Calculated properties

When bcc W(110) after random deposition of 7.9 F atoms/nm² and subsequent annealing (arithmetic mean, n = 2 samples, simulation cell 114 Å² in area) is calculated with r²SCAN, the mean length of the W–F bonds joining the added atoms to the substrate is 2.16 Å.
When a Mo atom (bonded to 6 F) of intact adsorbed MoF6 on clean NiSi(010) surface (indexed in Pnma with b as the shortest axis) (areal coverage of 0.89 per square nanometer) is calculated with r2SCAN+rVV10 (remark: the thin slab distorts; the surface is metastable, as it has a lower form; partly dissociated, with a bond stretched by over 18%; at best metastable, as a reacted form is lower), the smallest bond length d(Mo–F) is 1.86 Å, the longest Mo-F bond distance is 2.24 Å and the height relative to the topmost heavy atom of the surface before adsorption is 3.0 Å.
When BePd3 (space group Cmcm) (r2SCAN-relaxed structure, a < c < b) is calculated with r2SCAN + spin-orbit coupling + Boltzmann transport with a constant relaxation time (remark: the same calculation in r2SCAN missed its lab check on Hall coefficients for a constant mean free path), the ordinary low-field Hall coefficient RH for B ∥ a at 295 K (negative for electrons) is -1.66 ×10⁻¹⁰ m³/C, the normal Hall coefficient at 295 K (low field along b, negative for n-type conduction) is -2.28 ×10⁻¹⁰ m³/C, the low-field ordinary RH (295 K, H ∥ c) is -1.52 ×10⁻¹⁰ m³/C and the orientation-averaged normal Hall coefficient at 295 K (low field, negative for n-type conduction) is -1.82 ×10⁻¹⁰ m³/C.
When Rh substituting for Pt in free-standing monolayer 1T-PtS2 is calculated with dielectric-dependent range-separated hybrid r2SCAN, the most stable charge state for EF at midgap is -1 e, the maximum stable charge state is 1 e and the smallest stable q (signed) is -1 e.